Relaxed structures from a DFT study of Co substituting for Al at the Σ5 (310)[001] symmetric tilt grain boundary in CsCl-type IrAl

They can include metastable forms and reference structures, such as a clean host or a free molecule. Learned potentials proposed many of the starting structures, and made any amorphous part.

A periodic cell (Al77CoIr78, net moment 2.2 μB), relaxed in r2SCAN with the first 24 atoms held:
156
Lattice="8.9808 0 0 0 9.4666 0 0 0 25.6128" pbc="T T T"
Al 1.497 4.186 0
Al 4.49 4.186 0
Al 7.484 4.186 0
Ir 0 9.082 0
Ir 2.994 9.082 0
Ir 5.987 9.082 0
Al 1.497 1.358 1.299
Al 4.49 1.358 1.299
Al 7.484 1.358 1.299
Ir 0 6.044 1.29
Ir 2.994 6.044 1.29
Ir 5.987 6.044 1.29
Al 1.497 7.976 1.957
Al 4.49 7.976 1.957
Al 7.484 7.976 1.957
Al 1.497 7.976 23.656
Al 4.49 7.976 23.656
Al 7.484 7.976 23.656
Al 1.497 1.358 24.313
Al 4.49 1.358 24.313
Al 7.484 1.358 24.313
Ir 0 6.044 24.323
Ir 2.994 6.044 24.323
Ir 5.987 6.044 24.323
Ir -0.001 3.263 2.096
Ir 2.995 3.263 2.096
Ir 5.988 3.262 2.094
Ir 0 0.395 3.083
Ir 2.994 0.395 3.083
Ir 5.987 0.395 3.086
Al 1.497 5.181 3.09
Al 4.49 5.181 3.09
Al 7.484 5.182 3.089
Al 1.497 2.362 4.001
Al 4.492 2.361 4.002
Al 7.483 2.361 4.002
Ir 0 7.092 4.051
Ir 2.994 7.092 4.051
Ir 5.987 7.093 4.054
Ir 0 4.246 4.998
Ir 2.995 4.246 4.998
Ir 5.988 4.245 4.998
Al 1.497 8.959 4.99
Al 4.491 8.958 4.994
Al 7.484 8.958 4.994
Ir -0.001 1.411 5.904
Ir 2.995 1.411 5.904
Ir 5.988 1.41 5.912
Al 1.497 6.163 5.926
Al 4.49 6.163 5.924
Al 7.485 6.163 5.924
Al 1.498 3.313 6.894
Al 4.49 3.311 6.898
Al 7.486 3.311 6.898
Ir 0.003 8.058 6.905
Ir 2.993 8.058 6.905
Ir 5.988 8.059 6.916
Al 1.498 0.514 7.821
Al 4.488 0.504 7.842
Al 7.488 0.505 7.841
Ir 0.001 5.229 7.816
Ir 2.995 5.229 7.816
Ir 5.988 5.227 7.818
Ir 0.001 2.381 8.755
Ir 2.994 2.381 8.755
Ir 5.988 2.378 8.764
Al 4.486 7.111 8.827
Al 7.49 7.111 8.827
Al 1.498 7.12 8.856
Al 1.498 4.279 9.726
Al 4.489 4.294 9.731
Al 7.487 4.294 9.731
Ir 0.014 9.076 9.712
Ir 2.982 9.077 9.713
Ir 5.988 9.066 9.75
Ir 2.998 6.175 10.718
Ir 5.989 6.209 10.73
Ir 8.98 6.176 10.717
Al 4.488 1.483 10.843
Al 7.489 1.483 10.843
Al 1.498 1.461 10.858
Ir 0.002 3.405 11.521
Ir 2.994 3.405 11.521
Ir 5.988 3.421 11.523
Al 4.436 8.127 11.505
Al 7.542 8.127 11.505
Co 1.497 8.079 11.616
Ir 5.989 0.402 12.806
Ir 3.01 0.483 12.831
Ir 8.968 0.484 12.832
Al 1.499 5.322 12.793
Al 4.485 5.28 12.8
Al 7.494 5.279 12.8
Al 1.498 8.097 13.993
Ir 0 3.426 14.09
Ir 2.996 3.426 14.089
Ir 5.988 3.429 14.091
Al 4.488 8.121 14.091
Al 7.489 8.121 14.091
Al 1.498 1.491 14.766
Al 4.491 1.493 14.762
Al 7.486 1.493 14.762
Ir 2.999 6.201 14.892
Ir 5.988 6.208 14.891
Ir 8.978 6.201 14.891
Al 1.498 4.293 15.883
Al 4.489 4.292 15.886
Al 7.487 4.292 15.886
Ir 0.013 9.062 15.868
Ir 2.983 9.061 15.868
Ir 5.989 9.073 15.876
Ir 5.988 2.377 16.849
Al 1.498 7.106 16.779
Al 4.488 7.107 16.79
Al 7.488 7.107 16.79
Ir 0.002 2.376 16.851
Ir 2.994 2.376 16.851
Al 1.498 0.507 17.779
Al 4.486 0.507 17.775
Al 7.49 0.507 17.775
Ir 0.002 5.224 17.799
Ir 2.994 5.224 17.799
Ir 5.989 5.225 17.794
Al 1.498 3.309 18.718
Al 4.492 3.309 18.717
Al 7.484 3.309 18.717
Ir 0.002 8.057 18.699
Ir 2.993 8.057 18.699
Ir 5.988 8.059 18.697
Ir 0.001 1.409 19.703
Ir 2.994 1.409 19.703
Ir 5.988 1.408 19.701
Al 1.497 6.159 19.691
Al 4.491 6.16 19.69
Al 7.484 6.16 19.69
Ir -0.001 4.242 20.616
Ir 2.994 4.242 20.616
Ir 5.987 4.244 20.614
Al 1.497 8.957 20.621
Al 4.491 8.957 20.619
Al 7.484 8.957 20.619
Al 1.497 2.36 21.613
Al 4.492 2.36 21.611
Al 7.484 2.36 21.612
Ir 0 7.091 21.558
Ir 2.994 7.091 21.558
Ir 5.987 7.091 21.558
Ir 0 0.393 22.527
Ir 2.994 0.393 22.527
Ir 5.987 0.393 22.527
Al 1.497 5.18 22.524
Al 4.491 5.18 22.524
Al 7.484 5.18 22.524
Ir 0.001 3.261 23.519
Ir 2.994 3.261 23.518
Ir 5.988 3.261 23.519

A periodic cell (Al77CoIr78, net moment 2.5 μB), relaxed in r2SCAN with the first 24 atoms held:
156
Lattice="8.9808 0 0 0 9.4666 0 0 0 25.6128" pbc="T T T"
Al 1.497 4.186 0
Al 4.49 4.186 0
Al 7.484 4.186 0
Ir 0 9.082 0
Ir 2.994 9.082 0
Ir 5.987 9.082 0
Al 1.497 1.358 1.299
Al 4.49 1.358 1.299
Al 7.484 1.358 1.299
Ir 0 6.044 1.29
Ir 2.994 6.044 1.29
Ir 5.987 6.044 1.29
Al 1.497 7.976 1.957
Al 4.49 7.976 1.957
Al 7.484 7.976 1.957
Al 1.497 7.976 23.656
Al 4.49 7.976 23.656
Al 7.484 7.976 23.656
Al 1.497 1.358 24.313
Al 4.49 1.358 24.313
Al 7.484 1.358 24.313
Ir 0 6.044 24.323
Ir 2.994 6.044 24.323
Ir 5.987 6.044 24.323
Ir 0.002 3.263 2.095
Ir 2.994 3.263 2.095
Ir 5.988 3.261 2.093
Ir 0.001 0.394 3.083
Ir 2.994 0.394 3.083
Ir 5.988 0.394 3.083
Al 1.497 5.18 3.087
Al 4.491 5.179 3.087
Al 7.484 5.179 3.087
Al 1.498 2.36 3.999
Al 4.492 2.359 3.999
Al 7.484 2.359 3.999
Ir 0.001 7.091 4.052
Ir 2.994 7.091 4.052
Ir 5.988 7.091 4.053
Ir 0 4.243 4.995
Ir 2.994 4.243 4.995
Ir 5.988 4.242 4.995
Al 1.497 8.958 4.988
Al 4.491 8.958 4.988
Al 7.484 8.958 4.988
Ir 0.001 1.408 5.906
Ir 2.994 1.408 5.906
Ir 5.988 1.408 5.908
Al 1.497 6.158 5.92
Al 4.492 6.159 5.919
Al 7.484 6.159 5.919
Al 1.498 3.307 6.894
Al 4.491 3.305 6.894
Al 7.485 3.305 6.894
Ir 0.001 8.059 6.908
Ir 2.995 8.059 6.908
Ir 5.988 8.059 6.91
Al 1.498 0.507 7.831
Al 4.489 0.507 7.834
Al 7.488 0.507 7.834
Ir 2.997 5.221 7.807
Ir 5.988 5.221 7.811
Ir 8.979 5.221 7.807
Ir 0.003 2.373 8.76
Ir 2.993 2.373 8.76
Ir 5.988 2.373 8.763
Al 1.498 7.107 8.806
Al 4.498 7.109 8.812
Al 7.478 7.109 8.812
Al 1.498 4.282 9.727
Al 4.494 4.276 9.722
Al 7.483 4.276 9.722
Ir 0.007 9.07 9.741
Ir 2.989 9.07 9.741
Ir 5.989 9.076 9.739
Ir 3.009 6.183 10.665
Ir 5.988 6.198 10.716
Ir 8.967 6.183 10.665
Al 1.498 1.488 10.867
Al 4.481 1.5 10.866
Al 7.497 1.5 10.866
Ir 0.008 3.436 11.531
Ir 2.988 3.436 11.531
Ir 5.989 3.431 11.527
Al 1.498 8.036 11.53
Al 4.487 8.095 11.509
Al 7.491 8.095 11.509
Ir 0.005 0.365 12.806
Ir 2.994 0.365 12.806
Ir 5.99 0.388 12.806
Al 4.432 5.291 12.807
Al 7.548 5.292 12.807
Co 1.499 5.516 12.806
Ir 0.007 3.439 14.084
Ir 2.988 3.44 14.084
Ir 5.988 3.435 14.088
Al 1.498 8.038 14.085
Al 4.487 8.098 14.106
Al 7.49 8.098 14.106
Al 1.498 1.491 14.745
Al 4.481 1.503 14.746
Al 7.497 1.503 14.746
Ir 3.008 6.187 14.948
Ir 5.988 6.202 14.899
Ir 8.967 6.187 14.948
Al 1.498 4.285 15.888
Al 4.493 4.28 15.893
Al 7.483 4.28 15.893
Ir 0.008 9.075 15.873
Ir 2.989 9.075 15.873
Ir 5.989 9.08 15.875
Al 1.498 7.109 16.807
Al 4.498 7.111 16.801
Al 7.478 7.112 16.801
Ir 0.003 2.376 16.854
Ir 2.993 2.376 16.854
Ir 5.988 2.376 16.851
Al 1.498 0.51 17.783
Al 4.489 0.509 17.78
Al 7.488 0.509 17.78
Ir 2.998 5.223 17.807
Ir 5.989 5.223 17.803
Ir 8.98 5.223 17.807
Al 1.498 3.309 18.72
Al 4.491 3.307 18.72
Al 7.485 3.307 18.72
Ir 0 8.062 18.706
Ir 2.995 8.061 18.706
Ir 5.988 8.061 18.703
Ir 0.001 1.409 19.708
Ir 2.994 1.409 19.707
Ir 5.988 1.409 19.705
Al 1.497 6.159 19.694
Al 4.491 6.159 19.694
Al 7.484 6.159 19.694
Ir 0 4.243 20.618
Ir 2.994 4.243 20.617
Ir 5.987 4.243 20.618
Al 1.497 8.959 20.625
Al 4.491 8.959 20.624
Al 7.484 8.959 20.625
Al 1.497 2.361 21.614
Al 4.491 2.361 21.614
Al 7.484 2.361 21.614
Ir 0 7.091 21.561
Ir 2.994 7.091 21.561
Ir 5.987 7.091 21.56
Ir 0 0.393 22.529
Ir 2.994 0.393 22.529
Ir 5.987 0.393 22.529
Al 1.497 5.179 22.525
Al 4.491 5.179 22.526
Al 7.484 5.179 22.526
Ir 0 3.262 23.518
Ir 2.994 3.262 23.518
Ir 5.987 3.26 23.52

A periodic cell (Al77CoIr78, net moment 2.5 μB), relaxed in r2SCAN with the first 24 atoms held:
156
Lattice="8.9808 0 0 0 9.4666 0 0 0 25.6128" pbc="T T T"
Al 1.497 4.186 0
Al 4.49 4.186 0
Al 7.484 4.186 0
Ir 0 9.082 0
Ir 2.994 9.082 0
Ir 5.987 9.082 0
Al 1.497 1.358 1.299
Al 4.49 1.358 1.299
Al 7.484 1.358 1.299
Ir 0 6.044 1.29
Ir 2.994 6.044 1.29
Ir 5.987 6.044 1.29
Al 1.497 7.976 1.957
Al 4.49 7.976 1.957
Al 7.484 7.976 1.957
Al 1.497 7.976 23.656
Al 4.49 7.976 23.656
Al 7.484 7.976 23.656
Al 1.497 1.358 24.313
Al 4.49 1.358 24.313
Al 7.484 1.358 24.313
Ir 0 6.044 24.323
Ir 2.994 6.044 24.323
Ir 5.987 6.044 24.323
Ir 0.001 3.264 2.09
Ir 2.994 3.264 2.091
Ir 5.988 3.264 2.091
Ir 0.001 0.397 3.078
Ir 2.994 0.397 3.078
Ir 5.988 0.397 3.08
Al 1.497 5.183 3.088
Al 4.491 5.182 3.089
Al 7.484 5.182 3.088
Al 1.497 2.366 3.995
Al 4.492 2.367 3.996
Al 7.484 2.367 3.995
Ir 0 7.094 4.043
Ir 2.995 7.094 4.043
Ir 5.987 7.095 4.047
Ir -0.001 4.247 4.995
Ir 2.995 4.247 4.995
Ir 5.988 4.248 5
Al 1.497 8.96 4.984
Al 4.492 8.962 4.984
Al 7.484 8.962 4.984
Ir 0 1.417 5.894
Ir 2.995 1.417 5.894
Ir 5.988 1.418 5.898
Al 1.497 6.166 5.915
Al 4.492 6.165 5.917
Al 7.484 6.165 5.917
Al 1.498 3.314 6.896
Al 4.489 3.312 6.906
Al 7.487 3.312 6.906
Ir 2.998 8.059 6.885
Ir 5.988 8.065 6.901
Ir 8.979 8.059 6.885
Al 1.498 0.525 7.809
Al 4.496 0.523 7.814
Al 7.48 0.523 7.814
Ir -0.001 5.237 7.811
Ir 2.996 5.237 7.811
Ir 5.988 5.237 7.819
Ir 0.003 2.385 8.759
Ir 2.993 2.385 8.758
Ir 5.988 2.386 8.765
Al 1.498 7.113 8.808
Al 4.49 7.122 8.817
Al 7.486 7.122 8.817
Al 1.498 4.299 9.707
Al 4.489 4.304 9.732
Al 7.487 4.304 9.733
Ir 2.997 9.073 9.669
Ir 5.988 9.091 9.727
Ir 8.979 9.073 9.669
Ir 0.004 6.233 10.731
Ir 2.993 6.234 10.73
Ir 5.989 6.223 10.729
Co 1.498 1.442 10.874
Al 4.437 1.489 10.869
Al 7.539 1.489 10.869
Ir 5.988 3.41 11.514
Ir 0.026 3.453 11.516
Ir 2.969 3.454 11.515
Al 1.498 8.209 11.487
Al 4.472 8.155 11.502
Al 7.506 8.155 11.502
Ir 5.989 0.407 12.827
Al 1.499 5.29 12.809
Al 4.489 5.264 12.795
Al 7.488 5.264 12.795
Ir 0.011 0.399 12.917
Ir 2.986 0.4 12.916
Ir 0.003 3.412 14.096
Ir 2.993 3.412 14.096
Ir 5.988 3.414 14.096
Al 1.498 8.092 14.108
Al 4.49 8.107 14.104
Al 7.486 8.107 14.104
Al 1.498 1.489 14.803
Al 4.495 1.487 14.785
Al 7.481 1.487 14.785
Ir 2.996 6.195 14.899
Ir 5.988 6.2 14.893
Ir 8.98 6.195 14.899
Al 1.498 4.282 15.889
Al 4.491 4.283 15.889
Al 7.485 4.283 15.889
Ir -0.001 9.057 15.904
Ir 2.997 9.057 15.904
Ir 5.988 9.062 15.896
Al 1.498 7.096 16.803
Al 4.492 7.096 16.801
Al 7.484 7.096 16.802
Ir 0 2.372 16.865
Ir 2.996 2.373 16.865
Ir 5.988 2.372 16.863
Al 1.498 0.503 17.796
Al 4.491 0.504 17.795
Al 7.485 0.503 17.795
Ir 0.001 5.217 17.803
Ir 2.995 5.217 17.803
Ir 5.988 5.217 17.802
Al 1.497 3.305 18.728
Al 4.492 3.305 18.729
Al 7.484 3.305 18.729
Ir 0 8.053 18.711
Ir 2.995 8.053 18.711
Ir 5.988 8.052 18.71
Ir 0 1.406 19.714
Ir 2.994 1.406 19.714
Ir 5.987 1.405 19.713
Al 1.497 6.155 19.696
Al 4.49 6.155 19.696
Al 7.485 6.155 19.696
Ir 0 4.24 20.622
Ir 2.993 4.24 20.622
Ir 5.987 4.241 20.622
Al 1.497 8.953 20.628
Al 4.49 8.953 20.628
Al 7.484 8.953 20.628
Al 1.497 2.359 21.618
Al 4.491 2.359 21.619
Al 7.484 2.359 21.619
Ir 0 7.088 21.562
Ir 2.994 7.088 21.562
Ir 5.987 7.088 21.563
Ir 0 0.391 22.532
Ir 2.993 0.391 22.532
Ir 5.987 0.391 22.532
Al 1.497 5.178 22.529
Al 4.49 5.178 22.529
Al 7.484 5.178 22.529
Ir 0 3.26 23.521
Ir 2.994 3.261 23.521
Ir 5.987 3.26 23.522

A periodic cell (Al77CoIr78, net moment 2.8 μB), relaxed in r2SCAN with the first 24 atoms held:
156
Lattice="8.9808 0 0 0 9.4666 0 0 0 25.6128" pbc="T T T"
Al 1.497 4.186 0
Al 4.49 4.186 0
Al 7.484 4.186 0
Ir 0 9.082 0
Ir 2.994 9.082 0
Ir 5.987 9.082 0
Al 1.497 1.358 1.299
Al 4.49 1.358 1.299
Al 7.484 1.358 1.299
Ir 0 6.044 1.29
Ir 2.994 6.044 1.29
Ir 5.987 6.044 1.29
Al 1.497 7.976 1.957
Al 4.49 7.976 1.957
Al 7.484 7.976 1.957
Al 1.497 7.976 23.656
Al 4.49 7.976 23.656
Al 7.484 7.976 23.656
Al 1.497 1.358 24.313
Al 4.49 1.358 24.313
Al 7.484 1.358 24.313
Ir 0 6.044 24.323
Ir 2.994 6.044 24.323
Ir 5.987 6.044 24.323
Ir 0 3.263 2.091
Ir 2.996 3.263 2.091
Ir 5.988 3.263 2.092
Ir 0 0.395 3.08
Ir 2.994 0.395 3.08
Ir 5.987 0.394 3.082
Al 1.497 5.179 3.087
Al 4.49 5.18 3.089
Al 7.485 5.18 3.088
Al 1.498 2.364 3.998
Al 4.49 2.361 3.997
Al 7.486 2.361 3.997
Ir 0.001 7.093 4.049
Ir 2.994 7.093 4.049
Ir 5.987 7.092 4.053
Ir 0.001 4.242 4.99
Ir 2.993 4.242 4.99
Ir 5.988 4.243 4.993
Al 1.497 8.959 4.987
Al 4.489 8.959 4.989
Al 7.486 8.959 4.989
Ir 0.004 1.413 5.898
Ir 2.992 1.413 5.899
Ir 5.988 1.411 5.902
Al 1.497 6.16 5.918
Al 4.489 6.16 5.919
Al 7.487 6.16 5.919
Al 1.498 3.317 6.921
Al 4.489 3.306 6.893
Al 7.487 3.306 6.893
Ir 0.002 8.063 6.904
Ir 2.993 8.063 6.904
Ir 5.988 8.062 6.907
Al 1.498 0.51 7.822
Al 4.488 0.514 7.824
Al 7.489 0.514 7.824
Ir 3.008 5.228 7.798
Ir 5.988 5.224 7.81
Ir 8.968 5.228 7.798
Ir 3.003 2.365 8.766
Ir 5.988 2.374 8.758
Ir 8.973 2.365 8.765
Al 1.498 7.071 8.82
Al 4.489 7.103 8.81
Al 7.487 7.103 8.81
Co 1.497 4.306 9.704
Al 4.482 4.286 9.716
Al 7.494 4.286 9.717
Ir 0.002 9.064 9.723
Ir 2.994 9.063 9.723
Ir 5.988 9.069 9.728
Ir 3.004 6.198 10.727
Ir 5.987 6.197 10.709
Ir 8.972 6.198 10.726
Al 1.498 1.497 10.829
Al 4.487 1.491 10.851
Al 7.49 1.491 10.851
Ir 0.014 3.427 11.515
Ir 2.981 3.427 11.514
Ir 5.988 3.42 11.514
Al 1.498 8.106 11.503
Al 4.485 8.1 11.503
Al 7.492 8.1 11.503
Ir 0.004 0.387 12.802
Ir 2.996 0.386 12.802
Ir 5.99 0.378 12.798
Al 1.499 5.284 12.797
Al 4.492 5.273 12.8
Al 7.486 5.273 12.8
Ir 3.001 3.419 14.086
Ir 5.989 3.422 14.094
Ir 8.976 3.419 14.087
Al 1.498 8.112 14.102
Al 4.489 8.112 14.103
Al 7.489 8.112 14.103
Al 1.499 1.492 14.756
Al 4.493 1.488 14.757
Al 7.484 1.488 14.757
Ir 0.001 6.205 14.897
Ir 2.994 6.205 14.897
Ir 5.988 6.207 14.892
Al 1.498 4.288 15.884
Al 4.492 4.289 15.889
Al 7.485 4.289 15.889
Ir 0.002 9.076 15.887
Ir 2.994 9.076 15.887
Ir 5.989 9.074 15.885
Al 1.498 7.105 16.799
Al 4.491 7.106 16.799
Al 7.485 7.106 16.799
Ir 0.002 2.378 16.853
Ir 2.994 2.378 16.853
Ir 5.989 2.377 16.854
Al 1.498 0.511 17.79
Al 4.492 0.511 17.789
Al 7.485 0.511 17.789
Ir 0.002 5.223 17.798
Ir 2.995 5.223 17.798
Ir 5.989 5.225 17.797
Al 1.498 3.309 18.721
Al 4.491 3.309 18.721
Al 7.485 3.309 18.721
Ir 0.001 8.058 18.706
Ir 2.994 8.058 18.706
Ir 5.988 8.058 18.706
Ir 0.001 1.41 19.708
Ir 2.994 1.41 19.708
Ir 5.988 1.41 19.708
Al 1.497 6.159 19.693
Al 4.491 6.159 19.693
Al 7.485 6.159 19.693
Ir 0 4.244 20.617
Ir 2.994 4.244 20.617
Ir 5.987 4.244 20.617
Al 1.497 8.957 20.625
Al 4.491 8.957 20.625
Al 7.484 8.957 20.625
Al 1.497 2.361 21.615
Al 4.491 2.361 21.615
Al 7.485 2.361 21.615
Ir 0 7.091 21.561
Ir 2.994 7.091 21.561
Ir 5.987 7.09 21.561
Ir 0 0.393 22.529
Ir 2.994 0.393 22.529
Ir 5.987 0.393 22.53
Al 1.497 5.179 22.526
Al 4.49 5.179 22.526
Al 7.484 5.179 22.526
Ir 0.001 3.261 23.519
Ir 2.994 3.261 23.519
Ir 5.988 3.261 23.52

A periodic cell (Al77CoIr78, net moment 0.7 μB), relaxed in r2SCAN with the first 24 atoms held:
156
Lattice="8.9808 0 0 0 9.4666 0 0 0 25.6128" pbc="T T T"
Al 1.497 4.186 0
Al 4.49 4.186 0
Al 7.484 4.186 0
Ir 0 9.082 0
Ir 2.994 9.082 0
Ir 5.987 9.082 0
Al 1.497 1.358 1.299
Al 4.49 1.358 1.299
Al 7.484 1.358 1.299
Ir 0 6.044 1.29
Ir 2.994 6.044 1.29
Ir 5.987 6.044 1.29
Al 1.497 7.976 1.957
Al 4.49 7.976 1.957
Al 7.484 7.976 1.957
Al 1.497 7.976 23.656
Al 4.49 7.976 23.656
Al 7.484 7.976 23.656
Al 1.497 1.358 24.313
Al 4.49 1.358 24.313
Al 7.484 1.358 24.313
Ir 0 6.044 24.323
Ir 2.994 6.044 24.323
Ir 5.987 6.044 24.323
Ir 2.985 3.259 2.095
Ir 5.977 3.258 2.097
Ir 8.97 3.26 2.097
Ir 2.984 0.387 3.084
Ir 5.977 0.387 3.086
Ir 8.97 0.387 3.083
Al 1.486 5.173 3.088
Al 4.48 5.174 3.09
Al 7.471 5.174 3.089
Al 1.478 2.347 4.004
Al 4.474 2.345 4.009
Al 7.463 2.345 4.008
Ir 2.974 7.082 4.05
Ir 8.961 7.083 4.048
Ir 5.968 7.083 4.053
Ir 2.972 4.228 4.993
Ir 5.963 4.229 4.997
Ir 8.956 4.226 4.988
Al 1.472 8.944 4.994
Al 4.465 8.945 5
Al 7.461 8.944 5.002
Ir 2.961 1.391 5.911
Ir 5.959 1.388 5.92
Ir 8.952 1.387 5.912
Al 1.466 6.143 5.921
Al 4.461 6.149 5.923
Al 7.453 6.145 5.923
Al 1.461 3.288 6.892
Al 4.453 3.288 6.9
Al 7.452 3.285 6.898
Ir 2.948 8.033 6.906
Ir 5.95 8.042 6.917
Ir 8.951 8.033 6.909
Ir 2.95 5.21 7.803
Ir 5.941 5.203 7.81
Ir 8.943 5.194 7.783
Al 1.445 0.472 7.862
Al 4.417 0.475 7.853
Al 7.477 0.466 7.877
Ir 5.942 2.346 8.758
Ir 8.945 2.349 8.759
Ir 2.945 2.359 8.757
Al 4.422 7.088 8.829
Al 7.447 7.09 8.815
Al 1.456 7.104 8.89
Al 7.426 4.24 9.707
Al 1.467 4.252 9.72
Al 4.421 4.28 9.735
Ir 2.927 9.037 9.742
Ir 5.917 9.046 9.723
Ir 8.946 9.021 9.797
Ir 8.902 6.062 10.59
Ir 2.951 6.151 10.731
Ir 5.912 6.169 10.699
Al 4.46 1.465 10.814
Al 7.473 1.453 10.843
Al 1.478 1.391 10.888
Ir 2.957 3.368 11.521
Ir 5.952 3.4 11.518
Ir 8.948 3.365 11.509
Al 4.351 8.118 11.516
Al 7.291 8.125 11.508
Co 0.189 7.369 12.527
Ir 5.998 0.479 12.814
Al 1.534 5.234 12.786
Al 4.494 5.293 12.787
Al 7.512 5.329 12.782
Ir 0.025 0.543 12.868
Ir 3.08 0.593 12.871
Al 1.724 8.231 13.937
Ir 3.043 3.449 14.099
Ir 0.042 3.45 14.083
Ir 6.038 3.463 14.082
Al 7.524 8.145 14.053
Al 4.572 8.165 14.091
Al 1.529 1.525 14.772
Al 4.549 1.534 14.789
Al 7.526 1.516 14.754
Ir 0.079 6.236 14.906
Ir 3.071 6.247 14.88
Ir 6.044 6.232 14.902
Al 1.547 4.333 15.873
Al 4.541 4.325 15.883
Al 7.542 4.335 15.874
Ir 0.067 9.09 15.859
Ir 3.052 9.1 15.886
Ir 6.049 9.098 15.881
Ir 0.046 2.413 16.847
Ir 6.039 2.407 16.848
Al 1.548 7.145 16.766
Al 4.535 7.133 16.789
Al 7.541 7.137 16.776
Ir 3.038 2.408 16.854
Al 1.533 0.533 17.772
Al 4.535 0.537 17.781
Al 7.542 0.531 17.767
Ir 6.029 5.25 17.796
Ir 0.044 5.257 17.786
Ir 3.033 5.251 17.793
Al 1.532 3.334 18.713
Al 4.527 3.333 18.714
Al 7.522 3.335 18.713
Ir 0.039 8.08 18.698
Ir 3.03 8.082 18.698
Ir 6.028 8.082 18.696
Ir 0.031 1.429 19.702
Ir 3.023 1.429 19.703
Ir 6.021 1.429 19.7
Al 1.529 6.181 19.685
Al 4.521 6.181 19.686
Al 7.514 6.181 19.685
Ir 0.024 4.262 20.606
Ir 3.018 4.26 20.613
Ir 6.011 4.259 20.613
Al 1.521 8.973 20.617
Al 4.515 8.973 20.616
Al 7.509 8.973 20.616
Al 1.517 2.373 21.61
Al 4.51 2.371 21.61
Al 7.503 2.372 21.61
Ir 0.02 7.104 21.558
Ir 3.013 7.104 21.558
Ir 6.007 7.104 21.558
Ir 0.011 0.401 22.526
Ir 3.004 0.401 22.526
Ir 5.998 0.401 22.525
Al 1.509 5.188 22.52
Al 4.502 5.188 22.521
Al 7.495 5.188 22.52
Ir 0.011 3.267 23.513
Ir 3.004 3.266 23.518
Ir 5.999 3.266 23.517
